Simulation summary

| Compound | Case | Functional | Remark | Arrhenius activation energy of the reaction from the adsorbed state (250 °C) [eV] | Log10 of the rate constant of the reaction from the adsorbed state in s⁻¹ (250 °C) |
|---|---|---|---|---|---|
| hydroxylated monoclinic HfO2(-111), with 2.3 terminal OH and 2.3 bridging OH per nm² | reaction O-H* + MoCl5 → O-MoCl4* + HCl (with that O pulled off the surface), 1.31 nm² cell, gas at 10 Pa | transition-state theory on rev-vdW-DF2//r2SCAN+rVV10 | this method missed its lab check on sticking probabilities; a lower path may exist; includes a rearrangement of the surface; other bonds change too; with estimated vibrations | 1.25 | 0.9 |